Simulation summary

Formula, Space group, Case, Method, Result
tetragonal Pb₂ZnF₆, I4/mmm, -, PBE0, net spin moment 0.00 μ_B/atom
triclinic InTa₃O₉, P-1, -, r2SCAN meta-GGA, density 8.47 g cm⁻³; decomposition energy (negative if stable) 21 meV/atom; cohesive energy per atom 6.84 eV atom⁻¹
monoclinic SrLaNI₂, C2/m, -, r2SCAN+rVV10, average volume per atom 32.2 Å³/atom
LiNbO3-type lithium osmate, R3c, -, HSE06 hybrid DFT, calculated E_g (direct) 2.00 eV; density 8.35 g cm⁻³; decomposition energy (negative if stable) -55 meV/atom
monoclinic lithium borohydride (LiBH₄), P2₁, -, DD-RSH-CAM, calculated bandgap energy 10.16 eV
hexagonal Th₅Si₃N, P6₃/mcm, compare: mixture, LDA against the same mixture, ΔE_LDA vs. competing-phase mixture 47 meV/atom
MgB2C2, Pbcn, -, DFT (PBE), density 2.42 g cm⁻³; decomposition energy (negative if stable) 21 meV/atom; cohesive energy per atom 6.07 eV atom⁻¹
monoclinic TaNbO₄Cl₂, P2₁/m, -, r2SCAN+rVV10, bulk modulus B 60 GPa